Calculated properties

crystal	space group	case	functional	conduction band minimum below the vacuum level [eV]
Pb2SeTe	R-3m	(11-20) facet, 4.4 Å film	PBEsol	3.52
cotunnite-type calcium dihydride	-	(1 0 0) facet, 11.8 Å film	PBE	2.22